Computed values

| formula | symmetry | functional | energy of mixing ΔE_mix (reference states: Zn₂SnSiP₄ and Zn₂SnSiSb₄, both in space group I-4) [meV atom⁻¹] |
|---|---|---|---|
| Zn2SnSiSb2P2 | P1 | MS-B86bl | 32.54 |